First-principles data

When beta-NaFeO2-type LiGaS₂ is calculated with DFT-r2SCAN, the electron Frohlich coupling is 0.897, the electron polaron binding is 44 meV, the electron polaron mass is 0.48 m_e, the hole Frohlich coupling is 1.48, the hole polaron binding is 74 meV and the hole polaron mass is 1.4 m_e. We ran r²SCAN+U on TaMoO₄ [I4₁md] and found that its rms displacement at 298 K (Ta, c) is 0.063 Å, its rms displacement at 298 K (Ta, perpendicular to c) is 0.062 Å, its rms displacement at 298 K (Mo, c) is 0.057 Å, its rms displacement at 298 K (Mo, perpendicular to c) is 0.057 Å, its rms displacement at 298 K (O, c) is 0.070 Å and its rms displacement at 298 K (O, perpendicular to c) is 0.086 Å. When PbMo2O5(SeO3)2 [P-1] is calculated with r²SCAN and r²SCAN+rVV10, the electronic permittivity is 4.32, the ionic permittivity is 13.6, the refractive index is 2.08, the birefringence is 0.373, the reflectance below the gap is 0.123 and the electronic polarisability is 29.2 Å³ per formula unit. We ran DFT-r2SCAN on B3 AlAs and found that its mean linear thermal expansion (1000 K) is 5.5 ppm/K and its mean linear thermal expansion (1300 K) is 5.6 ppm/K.